Calculated properties

With r²SCAN+rVV10 with HSE06 band edges, we obtain for cubic CdSe(110) grown on chalcopyrite AgGaTe2(110) (remark: not checked against measurements) a VBO (film relative to the substrate) of -0.89 eV and a CBO (film relative to the substrate) of -0.55 eV.